First-principles data

We ran TPSS on hexagonal MoSnS2Te2 [P-6m2, #187] (external pressure of 6 GPa) and found that its computed VBM–CBM gap is 0.00 eV. We ran PBEsol on perovskite KNiF3 [Pm-3m] (-0.8% biaxial strain in the (001) plane) (remark: doubtful) and found that its computed VBM–CBM gap is 0.00 eV. Experiment gives unstrained KNiF3 (cubic perovskite, Pm-3m) a band gap of 6.2 eV (approximate value). We ran PBE+D3 on hexagonal Al2SeS [P-6m2, #187] (P-6m2 ordering, 0% unlike pairs) and found that its computed VBM–CBM gap is 1.22 eV. When LiFePO4 [I-4] (no spin) is calculated with PBEsol, the computed VBM–CBM gap is 0.00 eV.